Calculated properties

L12 Pt₃Pb in No. 221, Sb-on-Pb substitution, 1 in every 8 substituted by DFT (PBEsol) → unit-cell parameter a 4.063 Å, average distance from the dopant site to its 12 nearest neighbors 2.842 Å, relative change in volume per atom -0.371 %
CdZnTe₂ in No. 156, In-on-Cd substitution (site 2 of 3), dopant: In, 16.7% by DFT (PBEsol) → unit-cell parameter a 4.419 Å, c 22.30 Å, average distance from the dopant site to its 4 nearest neighbors 2.932 Å, relative change in volume per atom 1.428 %
RuIr₃O₈ in No. 65 by r2SCAN meta-GGA → unit-cell parameter a 6.361 Å, unit-cell edge length b 6.368 Å, c 6.325 Å
HfWN₂ in No. 187, Cr-on-W substitution, 1 in every 9 substituted by DFT (PBEsol) → unit-cell parameter a 2.914 Å, c 5.810 Å, average distance from the dopant site to its 6 nearest neighbors 2.136 Å, relative change in volume per atom -0.963 %
Li4AgCl5 in I4/mmm, Se substituting for Cl (next to 1 Ag and 5 Li), 10% Se by DFT (PBE) → unit-cell parameter a 3.754 Å, c 26.56 Å, average distance from the dopant site to its 6 nearest neighbors 2.694 Å, relative change in volume per atom 0.545 %
wurtzite GaSb by r2SCAN meta-GGA → unit-cell parameter a 4.323 Å, c 7.132 Å
Ca, (110) slab, thickness ≈ 10 Å by DFT (PBEsol) → unit-cell parameter a 3.846 Å, unit-cell edge length b 5.439 Å, mean nearest-neighbour (NN) spacing 3.810 Å, thickness d from the bottommost to the topmost atom 7.614 Å
β-Mg2P2O7 in C2/m by DFT (PBEsol) → unit-cell parameter a 6.447 Å, unit-cell edge length b 8.302 Å, c 4.511 Å
ScAlN₂ in No. 12 by DFT (PBE) → unit-cell parameter a 15.85 Å, unit-cell edge length b 3.050 Å, c 5.316 Å
Ti₉WGe₆ in No. 38, Si-on-Ge substitution (site 2 of 4), 1 in every 12 substituted by DFT (PBE) → unit-cell parameter a 5.177 Å, unit-cell edge length b 12.91 Å, c 7.658 Å, average distance from the dopant site to its 11 nearest neighbors 2.719 Å, relative change in volume per atom -0.369 %
TiPN₃ in No. 15, Si-on-P substitution, 1 in every 8 substituted by DFT (PBEsol) (remark: doubtful: the cells may differ in a second way, such as a distortion that only some of them made, so their differences needn't come from the stated change) → unit-cell parameter a 9.336 Å, unit-cell edge length b 8.666 Å, c 4.978 Å, relative change in volume per atom 0.714 %
Sn₃S₄Se₂ in No. 164, I-on-Se substitution, dopant: I, 25% by PBE+D3(BJ) → unit-cell parameter a 3.752 Å, c 17.79 Å, average distance from the dopant site to its 3 nearest neighbors 3.091 Å, relative change in volume per atom 2.474 %